{"compound": "Mn₆BGe₂", "space_group": "P31m", "method": "r²SCAN+rVV10", "density of states N(E) averaged over approximately EF ± 0.4 eV [states/eV per atom]": 0.484, "electron spin polarization in an energy window around EF [%]": -30.03, "maximum spin magnetic moment on a single atom [μB]": 3.362}
{"compound": "In₆Se₇S", "space_group": "C2/m", "system": "two dopants in close proximity", "method": "BEEF-vdW", "density of states N(E) averaged over approximately EF ± 0.4 eV [states/eV per atom]": 0.182}
{"compound": "Fe3Co5", "space_group": "P4mm", "system": "Ru substituting for Co (site 1 of 5), 1 in 20", "method": "MVS", "density of states N(E) averaged over approximately EF ± 0.4 eV [states/eV per atom]": 0.754, "electron spin polarization in an energy window around EF [%]": -64.80, "total spin moment ms of the cell [μB]": 71.96, "maximum spin magnetic moment on a single atom [μB]": 2.994}
{"compound": "CaLa₂CSn", "space_group": "Cmmm", "method": "DFT-PBEsol", "density of states N(E) averaged over approximately EF ± 0.4 eV [states/eV per atom]": 0.352}
{"compound": "Co2HfSi2", "space_group": "I4/mmm", "system": "Mn substituting for Co, 1 in 10", "method": "DFT-r2SCAN", "density of states N(E) averaged over approximately EF ± 0.4 eV [states/eV per atom]": 0.502}
{"compound": "Nb₂TaSi₂", "space_group": "P4/mbm", "method": "DFT-r2SCAN", "density of states N(E) averaged over approximately EF ± 0.4 eV [states/eV per atom]": 0.508, "Hill shear modulus [GPa]": 123.8, "Hill-averaged Young's modulus [GPa]": 310.5, "C11 [GPa]": 369.7, "C12 [GPa]": 161.3, "C13 [GPa]": 131.7}
{"compound": "Zn₆Ti", "space_group": "R3̄m", "system": "neutral antisite Ti on the Zn sublattice (TiZn) (next to 3 Ti and 8 Zn), 28-atom host supercell", "method": "HSEsol", "density of states N(E) averaged over approximately EF ± 0.4 eV [states/eV per atom]": 0.363}
{"compound": "Bi₂Mg₂Ca", "space_group": "Fmmm", "method": "PBEsol+D3(BJ)", "density of states N(E) averaged over approximately EF ± 0.4 eV [states/eV per atom]": 0.157}